Computed values

Within r²SCAN, the 193Ir Mössbauer spectrum of Sc2Ir3Zn (P-3m1, no. 164) is found to have a mean isomer shift against Ir metal of 0.26 mm/s.